| crystal | symmetry | case | functional | remark | result |
|---|---|---|---|---|---|
| baddeleyite-type HfO2 | - | pair made of calcium incorporated on the hafnium sublattice and the fluorine interstitial (Ca_Hf–F_i), total spin moment of 1 μB in the -2 charge state and 0 μB in the -3 charge state, with a metastable structure in the -3 charge state | HISS | one charge is never the lowest (negative U); the host also self-traps holes; such barriers missed their lab check, and real ones can be far lower | hole capture barrier from Marcus theory (initial charge state -3) 0.17 eV |
| quartz (SiO2) | P3221 | pair made of an oxygen monovacancy and the hydrogen interstitial (V_O–H_i), spin state with total moment 0 μB for defect charge +3 and 1 μB for defect charge +2 | DD-r2SCAN | one charge is never the lowest (negative U); the pair isn't bound at some charges; an unsure charge correction; other motions may carry the capture; the carrier changes its orbital on the way; such barriers missed their lab check, and real ones can be far lower | Marcus barrier for electron capture in charge state +3 1.14 eV |
| beta-Ga2O3 | - | pair made of fluorine incorporated on the oxygen sublattice and a gallium monovacancy (FO–VGa), Ga site with 4 O neighbours at a mean 1.84 Å and O site with 3 Ga neighbours at a mean 1.91 Å, magnetic moment 2 μ_B at q = 0 and 1 μ_B at q = -1 | HISS | such barriers missed their lab check, and real ones can be far lower | Marcus barrier for electron capture in charge state 0 0.80 eV |
| zincblende GaP | - | copper incorporated on the gallium sublattice (CuGa), spin state with total moment 2 μB for defect charge 0 and 1 μB for defect charge -1 | r²SCAN | such barriers missed their lab check, and real ones can be far lower | hole capture barrier from Marcus theory (initial charge state -1) 0.12 eV |
| beta-Si3N4 | - | pair made of magnesium incorporated on the silicon sublattice and titanium incorporated on the silicon sublattice (MgSi–TiSi), total spin moment of 0 μB in the 0 charge state and 1 μB in the -1 charge state, with a metastable structure in the -1 charge state | HSE | one vibration describes it poorly; from an extrapolated curve; such barriers missed their lab check, and real ones can be far lower | hole capture barrier from Marcus theory (initial charge state -1) 0.17 eV |
| 4H-SiC | - | pair made of nitrogen incorporated on the carbon sublattice and a carbon monovacancy (NC–VC), C(h) and C(k) sites, total magnetization 1 μ_B (q = +2) and 0 μ_B (q = +1) | DD-r2SCAN | a lower electronic state was found; the pair isn't bound at some charges; other motions may carry the capture; such barriers missed their lab check, and real ones can be far lower | Marcus barrier for electron capture in charge state +2 0.47 eV |
| zincblende GaAs | F-43m | pair made of sulfur incorporated on the arsenic sublattice and a gallium monovacancy (SAs–VGa), spin state with total moment 1 μB for defect charge -1 and 0 μB for defect charge -2 | HISS | the carrier changes its orbital on the way; such barriers missed their lab check, and real ones can be far lower | Marcus barrier for electron capture in charge state -1 0.41 eV; hole capture barrier from Marcus theory (initial charge state -2) 0.12 eV |
| diamond cubic Si | Fd-3m | N on Si's site next to Pt on Si's site, net spin 0 μB at charge +1 and 1 μB at charge 0 | DD-r2SCAN | one charge is never the lowest (negative U); such barriers missed their lab check, and real ones can be far lower | Marcus barrier for electron capture in charge state +1 0.58 eV; hole capture barrier from Marcus theory (initial charge state 0) 0.33 eV |